LaYO3 (R-3) (at 9 GPa) was studied in SCAN+rVV10, where its mean atomic volume equals 14.8 Å3/atom.